{"formula": "Nb2RhCo2", "sg": "P4/mbm, no. 127", "case": "(100) slab, 13.5 Å thick layer", "xc": "HSEsol", "remark": "doubtful: it includes the strain energy of another functional's geometry", "surface energy [J m-2]": 3.18}
{"formula": "La3RhPt2Sn3", "sg": "P-62m", "case": "(10-10) surface, 19.7 Å film", "xc": "PET-MAD-S 1.6 (machine-learned potential)", "surface energy [J m-2]": 1.10}
{"formula": "ScIrO4", "sg": "P21/c", "case": "(001) surface, 3.5 Å film", "xc": "r²SCAN", "surface energy [J m-2]": 1.14}
{"formula": "CrFe2Rh3", "sg": "Cmmm, no. 65", "case": "(010) slab, 11.2 Å thick layer", "xc": "r²SCAN", "remark": "doubtful: it includes the strain energy of another functional's geometry", "surface energy [J m-2]": 1.79}
{"formula": "CrPd2Au6", "sg": "C2/m", "case": "(010) surface, 7.9 Å film", "xc": "PET-OMat-S (machine-learned potential)", "remark": "not the ground state", "surface energy [J m-2]": 1.14}
{"formula": "MgAu4CuAl2", "sg": "R-3m, no. 166", "case": "(10-10) slab, 5.1 Å thick layer", "xc": "HSE12", "remark": "doubtful: it includes the strain energy of another functional's geometry", "surface energy [J m-2]": 0.86}
{"formula": "Ga3As2Sb", "sg": "P31m", "case": "(10-10) surface, 18.5 Å film", "xc": "GGA-PBEsol", "surface energy [J m-2]": 0.52}
{"formula": "BaAg2Al", "sg": "P6_3/mmc, no. 194", "case": "(10-10) slab, 11.9 Å thick layer", "xc": "HSE06", "remark": "doubtful: it includes the strain energy of another functional's geometry", "surface energy [J m-2]": 0.81}
{"formula": "SrZnAsF", "sg": "P4/nmm, no. 129", "case": "(100) slab, 6.1 Å thick layer", "xc": "r²SCAN", "surface energy [J m-2]": 0.82}
{"formula": "TaNiAl2", "sg": "P4/mmm, no. 123", "case": "(110) slab, 8.0 Å thick layer", "xc": "SevenNet-l3i5 (machine-learned potential)", "surface energy [J m-2]": 1.77}
{"formula": "Zr4NbN4", "sg": "I4/m, no. 87", "case": "(100) slab, 7.1 Å thick layer", "xc": "r²SCAN", "surface energy [J m-2]": 2.16}
{"formula": "CuHfNS", "sg": "R-3m, no. 166", "case": "(11-20) slab, 9.0 Å thick layer", "xc": "GGA-PBEsol", "surface energy [J m-2]": 1.21}
{"formula": "Bi2S2Se", "sg": "Immm, no. 71", "case": "(010) slab, 11.1 Å thick layer", "xc": "GGA-PBEsol", "surface energy [J m-2]": 0.19}
{"formula": "NiAl3", "sg": "Pnma, no. 62", "case": "(001) slab, 4.8 Å thick layer", "xc": "r²SCAN", "surface energy [J m-2]": 1.24}
{"formula": "Fe2Si", "sg": "P-3m1, no. 164", "case": "(11-20) slab, 3.9 Å thick layer", "xc": "PBEsol+SOC", "surface energy [J m-2]": 2.33}
{"formula": "AgAl", "sg": "P6_3/m, no. 176", "case": "(0001) slab, 9.4 Å thick layer", "xc": "EAM (force field)", "surface energy [J m-2]": 0.87}